Simulation summary

[rVV10] 4H(b)-TaSe2, Hf(Ta) center (site 2 of 2), 1 in 12: lattice parameter along the a axis = 3.534 Å, unit-cell edge length c = 25.35 Å, average bond length at the dopant site (6 nearest neighbors) = 2.701 Å, volume change per atom = 1.215 %
[r2SCAN] La2Au3 (I4/mmm): lattice parameter along the a axis = 3.864 Å, unit-cell edge length c = 16.85 Å
[r2SCAN] WInO4 (tungsten indium oxide) (P21/c, No. 14): lattice parameter along the a axis = 5.731 Å, b lattice parameter = 4.765 Å, unit-cell edge length c = 5.713 Å, mass per unit volume = 8.258 g/cc, mean NN distance = 1.976 Å, conventional unit-cell parameter β = 110.8 deg
[r2SCAN] Au5Cu4 intermetallic (I4/mmm, No. 139): lattice parameter along the a axis = 8.689 Å, unit-cell edge length c = 3.567 Å, mass per unit volume = 15.28 g/cc, mean NN distance = 2.652 Å, shortest interatomic distance = 2.617 Å
[r2SCAN] Ba3MoO6 (barium molybdenum oxide) (R-3, No. 148), Nb(Mo) center (site 2 of 2), 1 in 4: lattice parameter along the a axis = 10.35 Å, unit-cell edge length c = 12.00 Å, average bond length at the dopant site (6 nearest neighbors) = 2.017 Å, volume change per atom = 0.872 %
[PBEsol] Ta3Ru (P4/mmm): lattice parameter along the a axis = 3.185 Å, unit-cell edge length c = 6.496 Å
[r2SCAN] PtPdSi (platinum palladium silicide) (Pm, No. 6), Cu(Pt) center (site 1 of 3), 1 in 12: lattice parameter along the a axis = 6.417 Å, b lattice parameter = 3.535 Å, unit-cell edge length c = 6.498 Å, average bond length at the dopant site (4 nearest neighbors) = 2.439 Å, volume change per atom = -0.792 %
[r2SCAN] La4Sn2O (I4/mmm): lattice parameter along the a axis = 4.869 Å, unit-cell edge length c = 17.67 Å, mass per unit volume = 6.415 g/cc, mean NN distance = 2.868 Å, shortest interatomic distance = 2.434 Å
[r2SCAN] Mg2TiO4 (Pbam), V substituting for Ti, 1 in 4: lattice parameter along the a axis = 5.090 Å, b lattice parameter = 9.476 Å, unit-cell edge length c = 2.940 Å, average bond length at the dopant site (6 nearest neighbors) = 1.947 Å, volume change per atom = -0.609 %
[r2SCAN] In4AlP2As3 (P1, No. 1), Ge(In) center (site 2 of 4), 1 in 12: lattice parameter along the a axis = 4.187 Å, b lattice parameter = 5.918 Å, unit-cell edge length c = 11.10 Å, average bond length at the dopant site (4 nearest neighbors) = 2.480 Å, volume change per atom = -0.416 %
[r2SCAN] Y3Pd2 intermetallic (R-3, No. 148): lattice parameter along the a axis = 8.775 Å, unit-cell edge length c = 16.55 Å
[r2SCAN] Y2Pd2In (P4/mbm), Cd substituting for Pd, 1 in 12: lattice parameter along the a axis = 7.771 Å, unit-cell edge length c = 3.688 Å, average bond length at the dopant site (9 nearest neighbors) = 3.044 Å, volume change per atom = 1.337 %
[r2SCAN] RhCuSe4 (rhodium copper selenide) (P2/m, No. 10): lattice parameter along the a axis = 4.965 Å, b lattice parameter = 3.636 Å, unit-cell edge length c = 6.875 Å, mass per unit volume = 6.459 g/cc, mean NN distance = 2.415 Å, conventional unit-cell parameter β = 92.27 deg
[r2SCAN] Ti16FeCo15 (Fm-3m): lattice parameter along the a axis = 11.95 Å
[r2SCAN] fluorite-type PtSn2 (Fm-3m, No. 225), Cu(Pt) center, 25% Cu: lattice parameter along the a axis = 6.480 Å, average bond length at the dopant site (8 nearest neighbors) = 2.789 Å, volume change per atom = -0.198 %
[r2SCAN] V2Si2O7 (Fd-3m), Cl substituting for O (next to 2 Si), 1 in 28: lattice parameter along the a axis = 9.244 Å, average bond length at the dopant site (2 nearest neighbors) = 2.196 Å, volume change per atom = 4.189 %
[r2SCAN] TiAl3 intermetallic (I4/mmm, No. 139), Hf(Ti) center (site 1 of 2), 25% Hf: lattice parameter along the a axis = 3.880 Å, unit-cell edge length c = 33.82 Å, average bond length at the dopant site (12 nearest neighbors) = 2.854 Å, volume change per atom = 2.210 %
[r2SCAN] D022 NbPd3, Si(Pd) center (site 1 of 2), 16.7% Si: lattice parameter along the a axis = 3.874 Å, unit-cell edge length c = 8.074 Å, average bond length at the dopant site (12 nearest neighbors) = 2.778 Å, volume change per atom = -0.786 %
[PBEsol] TaFe4Rh intermetallic (F-43m, No. 216): lattice parameter along the a axis = 6.621 Å
[r2SCAN] CsBF4 (Pnma, No. 62), Rb(Cs) center, 1 in 4: lattice parameter along the a axis = 9.579 Å, b lattice parameter = 5.668 Å, unit-cell edge length c = 7.579 Å, average bond length at the dopant site (17 nearest neighbors) = 3.289 Å, volume change per atom = -3.468 %
[PBEsol] MgNiN (P42/mmc), Mn substituting for Mg, 1 in 8: lattice parameter along the a axis = 3.459 Å, unit-cell edge length c = 5.760 Å, average bond length at the dopant site (4 nearest neighbors) = 1.965 Å, volume change per atom = -2.676 %
[r2SCAN] Mg5ZnIn2 (C2/m), Cd substituting for In, 1 in 8: lattice parameter along the a axis = 6.232 Å, b lattice parameter = 6.230 Å, unit-cell edge length c = 9.279 Å, average bond length at the dopant site (12 nearest neighbors) = 3.135 Å, volume change per atom = -0.586 %
[r2SCAN] ScWF6 (scandium tungsten fluoride) (Fm-3m, No. 225), Ta(W) center, 1 in 4 (remark: doubtful: a missing or small moment may come from starting with too little spin, or none): lattice parameter along the a axis = 8.131 Å, average bond length at the dopant site (6 nearest neighbors) = 1.993 Å, volume change per atom = 0.430 %
[HSE06] Na2ZrGe2O7 (P-1, No. 2), F(O) center (site 4 of 7), 1 in 14: lattice parameter along the a axis = 5.617 Å, b lattice parameter = 6.712 Å, unit-cell edge length c = 9.387 Å, average distance from the impurity site to its closest neighbour = 2.124 Å, volume change per atom = 2.824 %